According to DFT-r2SCAN, the vanadium zinc carbide V2ZnC in R-3m has a formation enthalpy of -0.41 eV/atom.
At the DFT-r2SCAN level, Li4Pd3Ag intermetallic in P-6m2 shows a formation enthalpy of -0.34 eV/atom.
At the DFT-r2SCAN level, ordered Na0.5Li0.5SnCl3 in R3 shows a formation enthalpy of -1.51 eV/atom.
At the DFT-r2SCAN level, Ba2OBr2 in Ibam shows a formation enthalpy of -2.73 eV/atom.